DFT results

When V6Cu3Ag in Amm2 (+1% biaxial strain in the (100) plane) is calculated with SevenNet-0 (machine-learned potential) (remark: doubtful: it relaxed to a cell whose proportions differ from the given one's by over 8%), the mean atomic volume is 13.7 Å³/atom.

We ran PET-OMat-S (machine-learned potential) on MnFe2Zn3 in #65 and found that its mean atomic volume is 12.9 Å³/atom.

When TaTi in #129 is calculated with BEEF-vdW, the mean atomic volume is 17.8 Å³/atom.

When Sb2STe2 in #10 (+1% uniaxial strain along [010]) is calculated with rev-vdW-DF2, the mean atomic volume is 30.1 Å³/atom.

When SnPbAs2 in #160 is calculated with r2SCAN+rVV10, the mean atomic volume is 25.0 Å³/atom.

When HgAsSb in P3m1 (+2% biaxial strain in the (0001) plane) is calculated with mBEEF, the mean atomic volume is 26.5 Å³/atom.

We ran PBEsol on CuInW2S8 in #15 and found that its mean atomic volume is 21.5 Å³/atom.

We ran PBEsol on Sc2VPO8 in #119 (at 1.5 GPa) and found that its mean atomic volume is 11.0 Å³/atom.

We ran SevenNet-l3i5 (machine-learned potential) on Zr4InSiC2 in #187 and found that its mean atomic volume is 17.5 Å³/atom.

We ran PET-MAD-S 1.6 (machine-learned potential) on Cs2PdF3Br in #38 and found that its mean atomic volume is 25.8 Å³/atom.

We ran PBEsol on ZrIr2Co in #123 and found that its mean atomic volume is 14.3 Å³/atom.

When CoCu3Al6 in #156 is calculated with EAM (force field), the mean atomic volume is 15.8 Å³/atom.